DFT results

[HSE06+D3(BJ)] Ca6 F6 O2 S1 (P-31m, trigonal): elastic constant C13 = 60.71 GPa, elastic constant C33 = 133.2 GPa, elastic constant C44 = 59.21 GPa, VRH Poisson's ratio = 0.277
[vdW-DF-C09] Cd1 Hf1 N2 (P3m1, trigonal): elastic constant C13 = 98.45 GPa, elastic constant C33 = 343.6 GPa, elastic constant C44 = 8.45 GPa, VRH Poisson's ratio = 0.386, aggregate compressional wave velocity VP = 4.922 km/s, transverse sound velocity vt of the polycrystalline aggregate = 2.123 km/s